DFT results

We ran transition-state theory on r2SCAN+rVV10 (no better than guessing on published processes) on the initial uptake of tricarbonyl(trimethylenemethane)ruthenium after the inhibitor acetylacetone (enol) (100 Pa; a layer with a one-molecule gap in each cell wherever it stays) on bare Ru(0001) versus amorphous SiO2 with 4.1 OH per nm² (precursor at 10 Pa) (remark: this method missed its lab check on sticking probabilities; first steps on ideal surfaces, not a film's selectivity; one patch of a glass that a learned potential made; the limits are for a further step that takes 1 s or no time; the reference surface relaxed to a lower form; the slab has a lower form; this approach missed its lab check on selectivity; uptake on Ru(0001) is rough) and found that its minimum log10 ratio of the uptake rate on Ru(0001) to that on SiO2 at 250 °C is 7.2, its minimum log10 ratio of the uptake rate on Ru(0001) to that on SiO2 at 350 °C is 6.9, its upper bound of log_10(r_Ru(0001)/r_SiO2), r = uptake rate, at 250 °C is 8.7 and its upper bound of log_10(r_Ru(0001)/r_SiO2), r = uptake rate, at 350 °C is 10.2.

We ran HSE06 on Gd-doped wurtzite Al0.75Sc0.25N with Gd on 2.08% of cation sites (no applied stress, one SQS realization with cell contents Al35Sc12GdN48) (remark: the same calculation in r2SCAN+rVV10 missed its lab check) and found that its optical dielectric constant normal to the c-axis is 4.67 and its ε∞ (E ∥ c) is 4.85.

We ran PBEsol on a single ruthenium adatom at a B step with a triangular microfacet on Ru(0001), with Ti in every third edge site (remark: the adatom is metastable, as it's lower once it enters or rearranges the surface; functionals disagree on its spin; the added element's arrangement is assumed) and found that its shortest distance to an Ru atom at the bottom of the step is 2.47 Å, its Bader charge at the step's foot is -0.08 e and its magnitude of the Hirshfeld spin moment at the step's foot is 0.00 μ_B.

We ran rev-vdW-DF2//r2SCAN+rVV10 on the reaction Ru(tmm)(CO)3 → C7H5O3Ru* + H* (by C-H scission; Ru(tmm)(CO)3 = tricarbonyl(trimethylenemethane)ruthenium) at a full inhibitor layer of acetic acid (bound by AcOH → C2H3O2* + ½ H2; 6.8 per nm²) on pristine Co(0001) (1.47 nm² supercell) (remark: not checked against measurements; the inhibitors move aside, over an unknown barrier) and found that its ΔE_rxn (separated reactants → adsorbed products) is 2.36 eV.